gas-phase reaction Si(SH)4 → Si(SH)3 + SH
functional: a collision-limit estimate on ωB97M-V//PBE0-D3(BJ)
remark: not checked against measurements
log10 of an upper bound on the high-pressure rate constant in s⁻¹ (200 °C): -22.1
log10 of an upper bound on the high-pressure rate constant in s⁻¹ (300 °C): -15.0
log10 of an upper bound on the high-pressure rate constant in s⁻¹ (400 °C): -10.1